At the B3LYP-D4/C-PCM with no outer waters level, [Zn(NO2)(H2O)4]+ in water (distorted octahedral, singlet, ligand bound by 2 O; ligand, in any protonation state: nitrite) shows a shortest zinc–ligand oxygen bond distance of 2.190 Å, a longest bond length from Zn to the ligand's O of 2.232 Å, a shortest Zn–OH2 bond length of 2.085 Å and a maximum Zn–O(water) bond length of 2.131 Å.